r2SCAN meta-GGA gives Y₆Ga₂O (space group P2₁/c) a N(EF) of 0.41 per eV per atom.
r2SCAN+rVV10 predicts that Sn5Sb4Te (space group Immm) has a N(EF) of 0.38 per eV per atom.
r2SCAN meta-GGA predicts that Ba2Zr2O5 (space group Imma) has a N(EF) of 0.045 per eV per atom.
r2SCAN meta-GGA predicts that MgAg₅Al₂ (space group I4/mmm) has a N(EF) of 0.21 per eV per atom.
r2SCAN+rVV10 predicts that La₄SiBr₆ (space group Pbam) has a N(EF) of 0.38 per eV per atom.
r2SCAN+rVV10 predicts that CsRhIrSb₂ (space group I4̄m2) has a N(EF) of 0.28 per eV per atom.
r2SCAN meta-GGA gives Pd₈PtSb₂ (space group C2/m) a N(EF) of 0.60 per eV per atom.
r2SCAN meta-GGA predicts that Ti₂FePdPt₂Al₂ (space group P4̄m2) has a N(EF) of 0.49 per eV per atom.
r2SCAN meta-GGA gives SrCa3Rh (space group Pm) a N(EF) of 0.57 per eV per atom.
r2SCAN meta-GGA predicts that Y6Pd5Zn (space group Cmmm) has a N(EF) of 0.64 per eV per atom.
r2SCAN meta-GGA predicts that Sc₄Al₃ (space group P6/mmm) has a N(EF) of 1.06 per eV per atom.
r2SCAN meta-GGA predicts that Ba₂NiRuGa₆ (space group R3̄m) has a N(EF) of 0.27 per eV per atom.
r2SCAN meta-GGA gives IrCuZn2 (space group Pmmn) a N(EF) of 0.26 per eV per atom.
r2SCAN meta-GGA gives Y6As2P3S (space group C2/m) a N(EF) of 0.16 per eV per atom.
r2SCAN meta-GGA gives SrAu₅ (space group F4̄3m) a N(EF) of 0.25 per eV per atom.
r2SCAN meta-GGA predicts that SrCu₂P₂ (space group P4/nmm) has a N(EF) of 0.34 per eV per atom.